Computed values

formula  symmetry  case  method  electron-phonon coupling strength from r²SCAN with any correction for spin-orbit interaction
InY3N2  P63/mmc  -  linear response in r2SCAN  0.57
Al3Mg4  P6/mmm  -  linear response in r2SCAN  0.52
Sr2Ni3Si2  Pmma  -  linear response in r2SCAN  0.50
Al3Ge  Pm-3m  -  linear response in r2SCAN  0.98
NdAg2Si2  I4/mmm  -  linear response in r2SCAN  0.22
PrAgAl2  R-3m  -  linear response in r2SCAN  0.57
Cu3Ni  Pm-3m  -  linear response in r2SCAN  0.10
Sc5Se4S  R-3m  spin-orbit: if heavy  linear response in r2SCAN  0.50